Computed values

compound & system & theory & remark & result \\
\hline
α-cristobalite SiO2(101) with 4.9 single silanols per nm² & reaction O-H* + TaCl5 → O-TaCl4* + HCl (first ligand exchange), 1.63 nm² cell & r²SCAN+rVV10 & not checked against measurements & adsorption energy of the reactant before it reacts (negative values mean binding) -1.15 eV; reaction energy ΔE, separated reactants → separated products -0.53 eV; reaction energy at the most stable site found, from separated reactants to separated products -0.64 eV; E$_{rxn}$ with the gaseous product still adsorbed, relative to the separated reactants -1.05 eV; energy needed to release the adsorbed product into the gas phase 0.52 eV \\
Si(001)-(2×1)-H surface with the in-plane lattice strained +3.0% from its unstrained value & reaction Si2H6(g) + H* → SiH3* + SiH4(g) (exchange with a surface group; the molecule's Si atom gives one of its own H atoms to the leaving group, and takes the surface's) at a surface Si atom, 2.51 nm² cell & RPBE//r²SCAN+rVV10 & not checked against measurements & adsorption energy of the reactant before it reacts (negative values mean binding) 0.35 eV; reaction energy ΔE, separated reactants → separated products -0.11 eV; E$_{rxn}$ with the gaseous product still adsorbed, relative to the separated reactants 0.04 eV; energy needed to release the adsorbed product into the gas phase -0.15 eV \\